DFT results

Formula  Symmetry  Case  Method  Remark  Magnetic moment [μB per atom]
orthorhombic FeNa₂H₄  Fmmm, no. 69  spin spiral with a rotation angle of 120°  LDA  -  0.00
Sn3CoNi12  P4/mmm  -  optPBE-vdW  -  0.28
triclinic NiAg₂LiO₃  P1, no. 1  -  r2SCAN  -  0.14
tetragonal Ir₂RuCr  P4/mmm, no. 123  -  r2SCAN  doubtful  0.23